Calculated properties

1. TiN (titanium nitride) in Fm-3m, lithium diffusion via vacancies, Ti sublattice, paired with V_Ti, rich limits at the elemental references or the onset of spontaneous vacancy formation, other compounds not considered: optB86b-vdW on r²SCAN geometries (remark: the same calculation in r2SCAN missed its lab check; diffusion in real samples may be far faster) diffusion activation energy at the equilibrium vacancy concentration under Ti-rich conditions 5.91 eV, diffusion activation energy at the equilibrium vacancy concentration under N-rich conditions 3.40 eV
2. amorphous Al2O3 with 7.2 F per nm², with adsorbed NF3, non-dissociative adsorption, θ = 0.90 nm⁻²: r²SCAN+rVV10 (remark: partly dissociated, with a bond stretched by over 18%; one small patch, and a learned potential made the glass; the surface is metastable, as it has a lower form; at best metastable, as a reacted form is lower in r2SCAN+rVV10) slab deformation energy 0.34 eV, adsorbate strain energy (distortion/interaction analysis) 0.59 eV, interaction energy (E_int) of the distorted fragments, adsorbate and surface -1.50 eV, non-local van der Waals contribution to the adsorption energy -0.17 eV, ΔZPE_ads 0.03 eV, maximum adsorbate vibrational wavenumber (harmonic approximation) 1120 cm⁻¹